Relaxed structures from a DFT study of CH2 adsorbed on Ru(0001) precovered with 1.3 dmpd per nm²

They can include metastable forms and reference structures, such as a clean host or a free molecule. Learned potentials proposed many of the starting structures, and made any amorphous part.

A slab (C15H24Ru100), relaxed in rev-vdW-DF2 with the first 50 atoms held:
139
Lattice="13.5531 0 0 -6.7765 11.7373 0 0 0 25" pbc="T T F"
Ru 0 1.565 6
Ru 2.711 1.565 6
Ru 5.421 1.565 6
Ru 8.132 1.565 6
Ru 10.842 1.565 6
Ru -1.355 3.912 6
Ru 1.355 3.912 6
Ru 4.066 3.912 6
Ru 6.777 3.912 6
Ru 9.487 3.912 6
Ru -2.711 6.26 6
Ru 0 6.26 6
Ru 2.711 6.26 6
Ru 5.421 6.26 6
Ru 8.132 6.26 6
Ru -4.066 8.607 6
Ru -1.355 8.607 6
Ru 1.355 8.607 6
Ru 4.066 8.607 6
Ru 6.776 8.607 6
Ru -5.421 10.955 6
Ru -2.711 10.955 6
Ru 0 10.955 6
Ru 2.711 10.955 6
Ru 5.421 10.955 6
Ru 1.355 0.782 8.138
Ru 4.066 0.782 8.138
Ru 6.777 0.782 8.138
Ru 9.487 0.782 8.138
Ru 12.198 0.782 8.138
Ru 0 3.13 8.138
Ru 2.711 3.13 8.138
Ru 5.421 3.13 8.138
Ru 8.132 3.13 8.138
Ru 10.843 3.13 8.138
Ru -1.355 5.477 8.138
Ru 1.355 5.477 8.138
Ru 4.066 5.477 8.138
Ru 6.777 5.477 8.138
Ru 9.487 5.477 8.138
Ru -2.711 7.825 8.138
Ru 0 7.825 8.138
Ru 2.711 7.825 8.138
Ru 5.421 7.825 8.138
Ru 8.132 7.825 8.138
Ru -4.066 10.172 8.138
Ru -1.355 10.172 8.138
Ru 1.355 10.172 8.138
Ru 4.066 10.172 8.138
Ru 6.777 10.172 8.138
Ru -1.349 3.922 10.233
Ru 6.788 3.919 10.247
Ru 1.361 8.606 10.226
Ru -0.013 1.56 10.28
Ru 2.704 1.565 10.268
Ru 5.413 1.56 10.287
Ru 8.126 1.57 10.274
Ru 10.841 1.574 10.263
Ru 1.368 3.91 10.282
Ru 4.062 3.906 10.278
Ru 9.484 3.907 10.275
Ru 5.429 6.25 10.269
Ru -2.702 6.262 10.272
Ru -0.003 6.264 10.276
Ru 2.706 6.27 10.277
Ru 8.127 6.251 10.284
Ru -4.063 8.609 10.283
Ru -1.344 8.606 10.264
Ru 4.062 8.598 10.279
Ru 6.778 8.603 10.268
Ru -5.433 10.95 10.281
Ru -0.01 10.941 10.28
Ru 5.427 10.945 10.252
Ru -2.712 10.957 10.254
Ru 2.717 10.965 10.29
Ru 1.362 0.816 12.318
Ru 6.812 0.761 12.323
Ru 9.432 0.807 12.346
Ru 0.032 3.133 12.346
Ru 2.707 3.119 12.333
Ru -1.375 5.474 12.337
Ru 1.384 5.462 12.321
Ru 4.019 5.489 12.327
Ru 9.504 5.512 12.324
Ru -2.74 7.784 12.345
Ru 2.741 7.805 12.347
Ru 5.423 7.77 12.329
Ru 8.127 7.806 12.335
Ru 1.371 10.191 12.339
Ru 4.038 0.809 12.36
Ru 5.405 3.127 12.36
Ru 8.142 3.109 12.398
Ru 10.82 3.148 12.429
Ru 6.769 5.545 12.416
Ru 0.013 7.788 12.428
Ru 4.069 10.143 12.354
Ru 6.811 10.13 12.363
Ru -4.099 10.175 12.36
Ru 12.22 0.741 12.464
Ru -1.37 10.207 12.472
C 6.823 3.964 13.747
H 5.8 3.398 14.105
C -1.394 3.657 14.132
C 1.143 8.676 14.122
C -2.747 10.94 14.1
C 5.396 10.904 14.079
H -0.354 3.199 14.269
H 1.272 9.806 14.259
H 4.402 10.376 14.318
C 11.102 1.372 14.368
C -1.361 8.925 14.377
H 6.227 10.241 14.447
H -3.689 10.341 14.353
H 3.875 0.26 14.45
H 10.116 0.861 14.513
C 11.027 2.827 14.542
C -0.142 8.124 14.547
H -2.298 8.333 14.529
C 12.273 0.545 14.578
H -1.379 4.668 14.578
H 2.031 8.178 14.564
C -1.489 10.354 14.582
H 7.193 4.219 14.755
H 0.802 0.5 15.165
H 6.255 0.461 15.168
H 9.822 4.445 15.33
H 0.611 6.247 15.334
H 9.061 2.836 15.426
C -0.167 0.872 15.54
C 10.016 3.376 15.515
H -1.152 6.497 15.538
C -0.17 6.995 15.544
C -0.645 11.164 15.532
H -0.067 1.945 15.737
H 0.351 10.737 15.698
H 13.183 0.375 16.506
H -1.153 11.21 16.514
H 10.381 3.259 16.553
H -0.008 7.387 16.566

A slab (C15H24Ru100), relaxed in rev-vdW-DF2 with the first 50 atoms held:
139
Lattice="13.5531 0 0 -6.7765 11.7373 0 0 0 25" pbc="T T F"
Ru 0 1.565 6
Ru 2.711 1.565 6
Ru 5.421 1.565 6
Ru 8.132 1.565 6
Ru 10.842 1.565 6
Ru -1.355 3.912 6
Ru 1.355 3.912 6
Ru 4.066 3.912 6
Ru 6.777 3.912 6
Ru 9.487 3.912 6
Ru -2.711 6.26 6
Ru 0 6.26 6
Ru 2.711 6.26 6
Ru 5.421 6.26 6
Ru 8.132 6.26 6
Ru -4.066 8.607 6
Ru -1.355 8.607 6
Ru 1.355 8.607 6
Ru 4.066 8.607 6
Ru 6.776 8.607 6
Ru -5.421 10.955 6
Ru -2.711 10.955 6
Ru 0 10.955 6
Ru 2.711 10.955 6
Ru 5.421 10.955 6
Ru 1.355 0.782 8.138
Ru 4.066 0.782 8.138
Ru 6.777 0.782 8.138
Ru 9.487 0.782 8.138
Ru 12.198 0.782 8.138
Ru 0 3.13 8.138
Ru 2.711 3.13 8.138
Ru 5.421 3.13 8.138
Ru 8.132 3.13 8.138
Ru 10.843 3.13 8.138
Ru -1.355 5.477 8.138
Ru 1.355 5.477 8.138
Ru 4.066 5.477 8.138
Ru 6.777 5.477 8.138
Ru 9.487 5.477 8.138
Ru -2.711 7.825 8.138
Ru 0 7.825 8.138
Ru 2.711 7.825 8.138
Ru 5.421 7.825 8.138
Ru 8.132 7.825 8.138
Ru -4.066 10.172 8.138
Ru -1.355 10.172 8.138
Ru 1.355 10.172 8.138
Ru 4.066 10.172 8.138
Ru 6.777 10.172 8.138
Ru 6.766 8.611 10.241
Ru 0.002 1.562 10.28
Ru 2.713 1.561 10.278
Ru 5.419 1.567 10.273
Ru 8.127 1.571 10.262
Ru 10.835 1.576 10.269
Ru -1.35 3.91 10.287
Ru 1.359 3.91 10.276
Ru 4.071 3.91 10.275
Ru 6.78 3.912 10.27
Ru 9.497 3.906 10.256
Ru -2.705 6.26 10.265
Ru 0.005 6.25 10.274
Ru 2.711 6.264 10.254
Ru 5.43 6.271 10.283
Ru 8.133 6.262 10.281
Ru -4.064 8.604 10.287
Ru -1.357 8.605 10.278
Ru 1.354 8.596 10.285
Ru 4.074 8.604 10.299
Ru -5.428 10.947 10.275
Ru -0.006 10.946 10.265
Ru 5.415 10.944 10.271
Ru -2.71 10.961 10.272
Ru 2.704 10.958 10.27
Ru 1.342 0.766 12.339
Ru 4.061 0.781 12.335
Ru 6.743 0.757 12.347
Ru 12.23 0.764 12.329
Ru -0.026 3.085 12.333
Ru 5.407 3.104 12.324
Ru 10.885 3.127 12.349
Ru -1.382 5.459 12.35
Ru 6.772 5.462 12.344
Ru -2.732 7.827 12.34
Ru -4.02 10.202 12.332
Ru -1.39 10.186 12.332
Ru 1.362 10.159 12.337
Ru 4.05 10.171 12.327
Ru 9.491 0.754 12.405
Ru 2.744 3.101 12.363
Ru 8.097 3.155 12.437
Ru 1.362 5.419 12.449
Ru 4.102 5.468 12.358
Ru 9.474 5.49 12.351
Ru -0.033 7.844 12.428
Ru 5.368 7.799 12.427
Ru 8.145 7.846 12.359
Ru 2.755 7.856 12.355
Ru 6.774 10.245 12.413
C 6.711 8.664 13.739
C 2.721 4.739 14.128
C 8.223 4.699 14.127
H 7.74 8.101 14.098
C 8.219 0.208 14.161
C -1.178 6.991 14.154
H 7.193 0.667 14.311
C 9.31 2.475 14.349
H 9.223 5.209 14.345
H -1.3 5.866 14.289
H 3.649 5.349 14.372
C 1.328 6.77 14.38
C 9.375 1.024 14.526
H 10.297 2.992 14.489
H 2.869 3.7 14.512
H 7.411 5.337 14.544
H 2.266 7.357 14.543
C 8.139 3.299 14.567
C 1.452 5.337 14.566
H -2.064 7.487 14.599
C 0.107 7.555 14.558
H 1.442 10.933 14.6
H 6.331 8.907 14.747
H 11.415 0.95 15.242
H 6.059 3.298 15.172
H 0.474 3.498 15.155
H 3.816 11.11 15.213
H -0.633 9.462 15.287
C 10.449 0.447 15.412
C 7.041 2.964 15.548
C 0.608 4.53 15.522
C 0.128 8.704 15.533
H 1.118 9.183 15.55
H -0.384 4.961 15.703
H 6.971 1.896 15.78
H 10.179 0.573 16.477
H 7.238 3.497 16.496
H 1.127 4.476 16.497
H -0.074 8.332 16.556

A slab (C15H24Ru100), relaxed in rev-vdW-DF2 with the first 50 atoms held:
139
Lattice="13.5531 0 0 -6.7765 11.7373 0 0 0 25" pbc="T T F"
Ru 0 1.565 6
Ru 2.711 1.565 6
Ru 5.421 1.565 6
Ru 8.132 1.565 6
Ru 10.842 1.565 6
Ru -1.355 3.912 6
Ru 1.355 3.912 6
Ru 4.066 3.912 6
Ru 6.777 3.912 6
Ru 9.487 3.912 6
Ru -2.711 6.26 6
Ru 0 6.26 6
Ru 2.711 6.26 6
Ru 5.421 6.26 6
Ru 8.132 6.26 6
Ru -4.066 8.607 6
Ru -1.355 8.607 6
Ru 1.355 8.607 6
Ru 4.066 8.607 6
Ru 6.776 8.607 6
Ru -5.421 10.955 6
Ru -2.711 10.955 6
Ru 0 10.955 6
Ru 2.711 10.955 6
Ru 5.421 10.955 6
Ru 1.355 0.782 8.138
Ru 4.066 0.782 8.138
Ru 6.777 0.782 8.138
Ru 9.487 0.782 8.138
Ru 12.198 0.782 8.138
Ru 0 3.13 8.138
Ru 2.711 3.13 8.138
Ru 5.421 3.13 8.138
Ru 8.132 3.13 8.138
Ru 10.843 3.13 8.138
Ru -1.355 5.477 8.138
Ru 1.355 5.477 8.138
Ru 4.066 5.477 8.138
Ru 6.777 5.477 8.138
Ru 9.487 5.477 8.138
Ru -2.711 7.825 8.138
Ru 0 7.825 8.138
Ru 2.711 7.825 8.138
Ru 5.421 7.825 8.138
Ru 8.132 7.825 8.138
Ru -4.066 10.172 8.138
Ru -1.355 10.172 8.138
Ru 1.355 10.172 8.138
Ru 4.066 10.172 8.138
Ru 6.777 10.172 8.138
Ru 9.493 3.916 10.226
Ru 5.421 6.259 10.248
Ru 0.004 10.967 10.234
Ru 5.414 10.959 10.236
Ru -0.004 1.554 10.269
Ru 2.713 1.568 10.274
Ru 5.423 1.561 10.271
Ru 8.122 1.575 10.275
Ru 10.843 1.561 10.283
Ru -1.358 3.899 10.276
Ru 1.357 3.909 10.272
Ru 4.069 3.912 10.282
Ru 6.787 3.912 10.264
Ru -2.703 6.269 10.291
Ru 0.009 6.251 10.251
Ru 2.7 6.253 10.281
Ru 8.124 6.25 10.285
Ru -4.07 8.603 10.271
Ru -1.353 8.615 10.264
Ru 1.345 8.602 10.277
Ru 4.065 8.619 10.279
Ru 6.777 8.603 10.286
Ru -5.419 10.953 10.285
Ru -2.709 10.95 10.274
Ru 2.728 10.954 10.29
Ru 1.405 0.802 12.331
Ru 4.036 0.796 12.327
Ru 6.77 0.778 12.335
Ru 9.464 0.791 12.317
Ru -0.009 3.069 12.327
Ru 2.707 3.124 12.332
Ru 5.399 3.088 12.345
Ru 10.872 3.102 12.348
Ru 9.499 5.493 12.341
Ru -2.749 7.83 12.346
Ru 5.41 7.813 12.347
Ru 8.177 7.845 12.329
Ru 2.725 7.867 12.323
Ru -4.088 10.174 12.327
Ru 1.388 10.18 12.348
Ru 12.201 0.838 12.416
Ru 8.149 3.095 12.429
Ru -1.348 5.443 12.353
Ru 1.391 5.434 12.364
Ru 4.029 5.48 12.361
Ru 4.013 10.127 12.415
Ru -1.376 10.191 12.418
Ru 6.796 10.157 12.364
Ru 6.761 5.507 12.474
Ru 0.023 7.786 12.46
C 5.356 10.99 13.735
C 9.285 3.986 14.121
C -0.041 6.21 14.074
C 5.387 6.228 14.105
H 6.368 10.408 14.101
C -0.107 10.691 14.163
H 9.411 5.117 14.262
H -1.038 5.667 14.295
C -1.15 8.399 14.342
H 0.928 10.243 14.302
C 6.78 4.214 14.378
H 4.446 5.628 14.355
C 8.006 3.424 14.548
H 5.846 3.616 14.528
H 0.787 5.557 14.46
H 5.232 7.285 14.453
H -2.135 7.87 14.471
C -1.246 9.853 14.53
H 10.177 3.49 14.558
C 6.646 5.642 14.586
C 0.027 7.585 14.58
H -0.115 11.703 14.604
H 4.965 11.22 14.742
H 7.594 7.492 15.182
H 2.092 7.555 15.215
H 8.776 1.549 15.321
H -3.275 9.881 15.275
H -2.471 11.468 15.291
C -2.312 10.39 15.45
H 7.015 1.785 15.543
C 7.992 2.291 15.543
C 7.485 6.454 15.54
C 1.114 7.92 15.569
H 8.487 6.037 15.697
H 1.201 8.994 15.769
H 6.981 6.484 16.523
H 0.891 7.421 16.53
H -2.027 10.228 16.507
H 8.162 2.681 16.564

A slab (C15H24Ru100), relaxed in rev-vdW-DF2 with the first 50 atoms held:
139
Lattice="13.5531 0 0 -6.7765 11.7373 0 0 0 25" pbc="T T F"
Ru 0 1.565 6
Ru 2.711 1.565 6
Ru 5.421 1.565 6
Ru 8.132 1.565 6
Ru 10.842 1.565 6
Ru -1.355 3.912 6
Ru 1.355 3.912 6
Ru 4.066 3.912 6
Ru 6.777 3.912 6
Ru 9.487 3.912 6
Ru -2.711 6.26 6
Ru 0 6.26 6
Ru 2.711 6.26 6
Ru 5.421 6.26 6
Ru 8.132 6.26 6
Ru -4.066 8.607 6
Ru -1.355 8.607 6
Ru 1.355 8.607 6
Ru 4.066 8.607 6
Ru 6.776 8.607 6
Ru -5.421 10.955 6
Ru -2.711 10.955 6
Ru 0 10.955 6
Ru 2.711 10.955 6
Ru 5.421 10.955 6
Ru 1.355 0.782 8.138
Ru 4.066 0.782 8.138
Ru 6.777 0.782 8.138
Ru 9.487 0.782 8.138
Ru 12.198 0.782 8.138
Ru 0 3.13 8.138
Ru 2.711 3.13 8.138
Ru 5.421 3.13 8.138
Ru 8.132 3.13 8.138
Ru 10.843 3.13 8.138
Ru -1.355 5.477 8.138
Ru 1.355 5.477 8.138
Ru 4.066 5.477 8.138
Ru 6.777 5.477 8.138
Ru 9.487 5.477 8.138
Ru -2.711 7.825 8.138
Ru 0 7.825 8.138
Ru 2.711 7.825 8.138
Ru 5.421 7.825 8.138
Ru 8.132 7.825 8.138
Ru -4.066 10.172 8.138
Ru -1.355 10.172 8.138
Ru 1.355 10.172 8.138
Ru 4.066 10.172 8.138
Ru 6.777 10.172 8.138
Ru 9.495 3.916 10.229
Ru -2.722 10.956 10.246
Ru -0.012 1.561 10.274
Ru 2.716 1.559 10.275
Ru 5.409 1.559 10.264
Ru 8.139 1.577 10.262
Ru 10.832 1.557 10.274
Ru -1.344 3.918 10.275
Ru 1.35 3.918 10.266
Ru 4.061 3.914 10.278
Ru 6.78 3.905 10.274
Ru -2.716 6.258 10.279
Ru 0 6.263 10.279
Ru 2.718 6.251 10.255
Ru 5.42 6.261 10.293
Ru 8.133 6.253 10.274
Ru -4.062 8.618 10.273
Ru -1.355 8.606 10.283
Ru 1.358 8.603 10.266
Ru 4.077 8.606 10.278
Ru 6.779 8.604 10.273
Ru -5.412 10.949 10.29
Ru 5.415 10.945 10.276
Ru 0.004 10.952 10.291
Ru 2.717 10.95 10.25
Ru 1.309 0.769 12.339
Ru 6.773 0.81 12.332
Ru 12.218 0.761 12.321
Ru -0.027 3.091 12.345
Ru 5.412 3.1 12.324
Ru 10.869 3.134 12.338
Ru -1.381 5.495 12.323
Ru 6.748 5.482 12.33
Ru -2.715 7.77 12.328
Ru 0 7.847 12.349
Ru 2.721 7.81 12.343
Ru 5.44 7.827 12.339
Ru 8.136 7.833 12.338
Ru 1.353 10.161 12.346
Ru 6.792 10.168 12.341
Ru 4.098 0.806 12.401
Ru 2.717 3.088 12.423
Ru 8.113 3.149 12.424
Ru 1.306 5.502 12.447
Ru 4.119 5.473 12.353
Ru 9.484 5.503 12.351
Ru -4.116 10.124 12.421
Ru 4.1 10.138 12.36
Ru -1.342 10.153 12.361
Ru 9.513 0.748 12.483
C -2.773 10.973 13.75
C 9.454 3.705 14.116
C 1.425 7.031 14.129
H -1.774 10.372 14.109
C 2.693 10.934 14.106
C 1.393 2.523 14.152
H 0.36 2.981 14.293
H 10.502 3.258 14.254
H 2.439 7.509 14.347
H 1.696 10.421 14.337
C 8.417 1.407 14.375
C 2.468 4.801 14.359
H 7.43 0.897 14.521
C 8.337 2.865 14.542
C 2.529 3.351 14.547
H 3.455 5.311 14.51
H 0.624 7.691 14.534
H 3.526 10.27 14.461
C 9.584 0.576 14.595
H 1.379 1.508 14.6
H 9.462 4.723 14.559
C 1.304 5.636 14.57
H -3.177 11.164 14.76
H 11.663 0.489 15.177
H -0.773 5.714 15.167
H 3.794 1.762 15.303
H 7.1 4.466 15.315
C 10.708 0.907 15.541
C 3.546 2.812 15.514
H 6.396 2.833 15.458
H 4.471 3.404 15.459
C 7.33 3.409 15.518
C 0.188 5.311 15.532
H 10.838 1.985 15.695
H 0.065 4.236 15.711
H 10.495 0.455 16.527
H 3.16 2.885 16.549
H 0.405 5.786 16.506
H 7.715 3.325 16.552
